Calculations on Br at the Σ5 (210)[001] symmetric tilt grain boundary in bcc Mo (one solute atom per 0.89 nm²) with r2SCAN meta-GGA (remark: only its sign was checked against measurements) yield a Rice-Wang change in the work of separation per solute atom (negative if embrittling) (solute left where the cleavage finds it) of -4.18 eV and a change in the work of separation per area (solute left where the cleavage finds it) of -0.75 J/m².

With DFT (PBEsol), we obtain for Cu substituting for Si at the (111) twin boundary in MnP-type NiSi (one solute atom per 1.14 nm²) (remark: not checked against measurements; the cut leaves faces that lie above the crystal's plain ones) a Rice-Wang change in the work of separation per solute atom (negative if embrittling) (solute at its most stable site on either fracture surface) of -0.49 eV.

Calculations on Ru on the Si site at the (103)[010] symmetric tilt grain boundary in C11b MoSi₂ (one solute atom per 0.99 nm²) with r2SCAN meta-GGA (remark: not checked against measurements; may not be fully relaxed) yield a Rice-Wang change in the work of separation per solute atom (negative if embrittling) (solute at its most stable site on either fracture surface) of -0.27 eV, a change in the work of separation per area (solute at its most stable site on either fracture surface) of -0.04 J/m² and a free-surface segregation energy from a substitutional site in bulk MoSi2 (negative if bound) (solute at its most stable site on either fracture surface) of -2.65 eV.

With rev-vdW-DF2, we obtain for Cl substituting for Mo at the coincidence interface of tetragonal MoSi2(110) with two sheets of graphene (one solute atom per 0.71 nm², matched at 4:13 surface cells, rotated by 13.9°, graphene strained by 2.1% and 1.8%) (remark: the same calculation in r2SCAN missed its lab check; an idealized interface, with no sites tried inside the graphene) a Rice-Wang change in the work of separation per solute atom (negative if embrittling) (solute on the MoSi2 fracture surface) of -1.20 eV.

With RPBE, we obtain for interfacial Sb in Mo(110)/bcc Ta(110) matched in a coincidence cell (one solute atom per 0.63 nm², matched at 9:8 surface cells, rotated by 19.5°, Ta strained by 1.1% and 1.1%) (remark: the same calculation in r2SCAN missed its lab check; an idealized interface, with no sites tried inside the Ta; an atom of the conductor has entered the other material) a Rice-Wang change in the work of separation per solute atom (negative if embrittling) (solute on the Ta fracture surface) of -3.30 eV.

With RPBE, we obtain for Ca at the Cu(111)/β-Si₃N₄(0001) coincidence interface (one solute atom per 0.50 nm², matched at 9:1 surface cells, rotated by 0°, Si3N4 strained by -0.3% and -0.3%) (remark: the same calculation in r2SCAN missed its lab check; an idealized interface, with no sites tried inside the Si3N4; the conductor would break within itself first; the fracture surfaces are metastable) a Rice-Wang change in the work of separation per solute atom (negative if embrittling) (solute on the Cu fracture surface) of -0.57 eV.

Calculations on S impurity at the (202̄1) symmetric tilt boundary with [12̄10] tilt axis in hexagonal close-packed Ru (one solute atom per 0.72 nm²) with r2SCAN meta-GGA (remark: only its sign was checked against measurements; the host has moments that may be an artifact) yield a Rice-Wang change in the work of separation per solute atom (negative if embrittling) (solute left where the cleavage finds it) of -2.54 eV and a change in the work of separation per area (solute left where the cleavage finds it) of -0.57 J/m².

Calculations on In solute atom at the [001] symmetric tilt Σ5 (210) grain boundary in face-centred cubic Rh (one solute atom per 0.81 nm²) with DFT (PBEsol) (remark: only its sign in r2SCAN was checked against measurements) yield a Rice-Wang change in the work of separation per solute atom (negative if embrittling) (solute at its most stable site on either fracture surface) of -1.08 eV.

With r2SCAN meta-GGA, we obtain for La solute atom at the [001] symmetric tilt Σ5 (310) grain boundary in face-centred cubic Cu (one solute atom per 0.81 nm²) (remark: only its sign was checked against measurements) a Rice-Wang change in the work of separation per solute atom (negative if embrittling) (solute at its most stable site on either fracture surface) of -1.03 eV and a change in the work of separation per area (solute at its most stable site on either fracture surface) of -0.20 J/m².

Calculations on Pd at the coincidence interface of Mo(110) with TiN(001) (one solute atom per 0.84 nm², matched at 12:10 surface cells, rotated by 26.2°, TiN strained by -1.9% and -4.1%) with RPBE (remark: the same calculation in r2SCAN missed its lab check; an idealized interface, with no sites tried inside the TiN; the fracture surfaces are metastable) yield a Rice-Wang change in the work of separation per solute atom (negative if embrittling) (solute on the Mo fracture surface) of -0.68 eV.